Compound & Space group & System & Theory & Remark & Surface energy γ [J m-2] \\
\hline
Ta$_4$Li$_2$O$_{11}$(10$\bar{1}$1) & R$\bar{3}$c & - & r2SCAN+rVV10 & - & 1.38 \\
Ag$_2$SrGeTe$_4$(100) & I222 & - & DFT (r2SCAN) & - & 0.27 \\
Cu$_3$SiTe$_4$(110) & I$\bar{4}$2m & - & r2SCAN+rVV10 & - & 0.60 \\
Er2NiSn6 & Cmmm, #65 & (151) surface, no spin & DFT (r2SCAN) & - & 0.90 \\
BeFe$_2$(100) & I4/mcm & - & DFT (r2SCAN) & - & 2.71 \\
half-Heusler SnCoTa(331) & - & spin polarization neglected & DFT (r2SCAN) & may be polar & 2.51 \\
LaSr$_2$Si$_4$(001) & Immm & - & DFT (r2SCAN) & - & 0.43 \\
Nb$_5$Si$_3$B(11$\bar{2}$2) & P6$_3$/mcm & - & DFT (r2SCAN) & - & 2.46 \\
Mo$_2$TaB$_2$(221) & P4/mbm & - & DFT (r2SCAN) & - & 2.99 \\
rhombohedral gadolinium chromium borate(11$\bar{2}$3) & - & - & r2SCAN+U & - & 1.37 \\
Sc$_8$N$_5$(0001) & R$\bar{3}$m & - & DFT (r2SCAN) & - & 1.48 \\
ZrNb5C4 & C2/m & (11-2) surface & DFT (r2SCAN) & - & 2.08 \\
IrSnSe(001) & P2$_1$/c & - & DFT (r2SCAN) & - & 1.05 \\
ZnNaCsTe$_2$(11$\bar{1}$) & C2/c & - & r2SCAN+rVV10 & perhaps lowered by a distortion & 0.24 \\
PrGeSi & Imma & (112) surface & DFT (r2SCAN) & - & 0.70 \\
Bi$_2$Pr$_3$Te(10$\bar{1}$) & C2/c & - & r2SCAN+rVV10 & - & 0.62 \\